At the r2SCAN+rVV10 level, ScOCl (scandium oxide chloride) (space group Pmmn, no. 59) shows a one-dimensional rms displacement of Sc atoms at 0 K of 0.042 angstrom, a one-dimensional rms displacement of O atoms at 0 K of 0.054 angstrom and a one-dimensional rms displacement of Cl atoms at 0 K of 0.062 angstrom. At the DFT-r2SCAN level, Ti₂GeSi₃ (space group C222₁, no. 20) shows a one-dimensional rms displacement of Ti atoms at 0 K of 0.038 angstrom, a one-dimensional rms displacement of Ge atoms at 0 K of 0.039 angstrom and a one-dimensional rms displacement of Si atoms at 0 K of 0.049 angstrom. According to r2SCAN+rVV10, GeSb2Se4 (space group R3m) has a one-dimensional rms displacement of Ge atoms at 0 K of 0.049 angstrom, a one-dimensional rms displacement of Sb atoms at 0 K of 0.044 angstrom and a one-dimensional rms displacement of Se atoms at 0 K of 0.047 angstrom. According to DFT-r2SCAN, BaIr2O6 (space group R3) has a one-dimensional rms displacement of Ba atoms at 0 K of 0.040 angstrom, a one-dimensional rms displacement of Ir atoms at 0 K of 0.026 angstrom and a one-dimensional rms displacement of O atoms at 0 K of 0.054 angstrom.